HSE06 predicts that AlZnCuTi (space group Pmmm) (lattice parameters set to TiAuZnAl values) has a lowest Γ-point phonon frequency excluding acoustic modes (imaginary reported as negative) of 104.7 cm-1.
PBEsol predicts that ordered CaBr<sub>0.5</sub>Cl<sub>3.5</sub> (space group P1) has a longitudinal wave velocity of the polycrystalline aggregate of 3.136 km/s, a polycrystalline transverse sound velocity of 1.763 km/s and a Debye temperature derived from elastic moduli of 195.8 K.
PBEsol gives VZr2 (space group P6/mmm) a net spin moment of 0.4 μB per atom.
r²SCAN+SOC gives GaInPdBa (space group R3m) a mean density of states in a window of roughly ±0.2 eV centred on E<sub>F</sub> of 0.704 states/eV per atom and an average band velocity magnitude at E<sub>F</sub> of 4.329 10⁵ m/s.
r2SCAN gives Cs2K2BeAs2 (space group R-3m) an effective mass of electrons of 0.30 m₀.
PBEsol gives Zr<sub>3</sub>O<sub>2</sub>S (space group P6<sub>3</sub>/mmc) a mean density of states in a window of roughly ±0.4 eV centred on E<sub>F</sub> of 0.491 states/eV per atom, a G<sub>H</sub> of 81.76 GPa, a Young's modulus (Voigt–Reuss–Hill average) of 214.9 GPa, a C<sub>11</sub> of 261.0 GPa, a C<sub>12</sub> of 160.6 GPa and a C<sub>13</sub> of 149.6 GPa.
LDA predicts that Cd2YPO6 (space group R-3) has an E<sub>f</sub> of -2.4 eV atom⁻¹.
HSE06 gives AlCuAuHf (space group F-43m) (remark: without LO-TO splitting) a highest phonon wavenumber at q = 0 (without LO–TO splitting) of 224 cm-1.
HSE06 gives Ga<sub>2</sub>Al<sub>2</sub>InCuO<sub>8</sub> (space group Imm2) a theoretical band gap E<sub>g</sub> of 1.3 eV.
r2SCAN predicts that SnGa<sub>2</sub>Al<sub>2</sub>As<sub>2</sub>Se (space group C2) has an E<sub>f</sub> of -0.4 eV atom⁻¹.
r2SCAN gives B20 PtAl (space group P213) an EPC constant λ of 0.140 and an electron MFP at room temperature of 18.81 nm.
r2SCAN predicts that ordered Sn<sub>0.75</sub>Si<sub>0.25</sub>O<sub>2</sub> (space group Cmmm) has a crystal density of 6.498 g/cm³, an avg. NN distance r<sub>NN</sub> of 1.904 Å, a lattice constant a of 6.515 Å, a lattice parameter b of 6.530 Å, a lattice constant c of 6.154 Å and a Si-site bond length averaged over the 6 nearest neighbours of 1.824 Å.
PBEsol predicts that antifluorite K<sub>2</sub>O has a lowest Γ-point phonon frequency excluding acoustic modes (imaginary reported as negative) of 155.7 cm-1, a direction-averaged lattice contribution to the thermal conductivity at room temperature of 3.496 W/m·K and a directionally averaged lattice thermal conductivity at room temperature without isotope scattering of 3.508 W/m·K.
DD-RSH-CAM predicts that MgPdF<sub>6</sub> (space group R-3) has a theoretical band gap E<sub>g</sub> of 7.8 eV.
r²SCAN+D3(BJ) gives In4SSe3Te2 (space group R3m) an E<sub>f</sub> of -0.6 eV atom⁻¹.
r2SCAN predicts that V<sub>2</sub>Mg<sub>2</sub>O<sub>7</sub> (space group C2/m) ((100)-plane biaxial strain: -1.5%) has an energy relative to the unstrained structure of 2.897 meV per atom and an avg. in-plane stress (+ = tension) of -2.561 GPa.